## amorphous SiO2 with 4.1 OH per nm², band of the rock of CH3 bonded to N (the lower in wavenumber of 2 such; 3 modes per cell) at the reacting site after the step O-H* + Hf(NEtMe)4 → O-Hf(NEtMe)3* + HNEtMe, 1.5 nm² cell
rev-vdW-DF2 results
remark: not checked against measurements; one small patch, and a learned potential made the glass; the product may have lower forms
IR band intensity per simulation cell (electric field along the surface normal): 1.4 km/mol